Simulation summary

RuTiTe (space group F4̄3m, #216), (110) surface, 8.6 Å film
functional: PET-OMat-S (machine-learned potential)
surface energy: 1.2 J/m2

matlockite-type BaFI, (100) surface, 6.9 Å film
functional: RPBE
remark: doubtful: it includes the strain energy of another functional's geometry
surface energy: 0.2 J/m2

Ni₂KSe₂ (space group I4/mmm, #139), (100) surface, 5.8 Å film
functional: r²SCAN
surface energy: 0.5 J/m2

Ni₂Ge (space group Pnma, #62), (010) surface, 5.7 Å film
functional: r²SCAN
remark: doubtful: it includes the strain energy of another functional's geometry
surface energy: 1.7 J/m2

Ga2AlSbAs2 (space group I-4m2), (100) surface, 6.2 Å film
functional: r²SCAN
surface energy: 0.7 J/m2

Ca3NAs (space group Pnma), (001) surface, 6.7 Å film
functional: PBEsol
surface energy: 0.8 J/m2

B20 RuSi, (001) surface, 9.4 Å film
functional: SevenNet-0 (machine-learned potential)
surface energy: 1.2 J/m2

Ta (space group Im3̄m, #229), (001) surface, 10.0 Å film
functional: PBEsol
surface energy: 2.8 J/m2
expt.: Ta (bcc, Im-3m): mean surface energy 2.8 J/m²

rock-salt MgS, (001) surface, 15.5 Å film
functional: PBEsol
surface energy: 0.5 J/m2

CuAl (space group R3̄m, #166), (112̄0) surface, 8.2 Å film
functional: PBEsol
surface energy: 1.4 J/m2

SrCdSnH2 (space group P3m1), (11-20) surface, 14.2 Å film
functional: r²SCAN
surface energy: 0.5 J/m2

Cd2STe (space group R3m), (11-20) surface, 8.9 Å film
functional: Stillinger-Weber (force field)
surface energy: 0.7 J/m2